Calculated properties

monoclinic TeBr$_3$ (Cm), at 0.5 gigapascals by r²SCAN+D3(BJ) => lowest optical phonon at the zone centre (negative if imaginary) 34.11 cm⁻¹
tetragonal KHI$_2$ (I4/mcm) by PBEsol+D3(BJ) => lowest optical phonon at the zone centre (negative if imaginary) 27.94 cm⁻¹
monoclinic SrGa$_4$Se$_7$ (C2/c) by MACE-MPA-0+D3(BJ) (machine-learned potential) => lowest optical phonon at the zone centre (negative if imaginary) 18.46 cm⁻¹
orthorhombic Au$_2$SbTe (Amm2) by MACE-MPA-0 (machine-learned potential) => lowest optical phonon at the zone centre (negative if imaginary) 50.24 cm⁻¹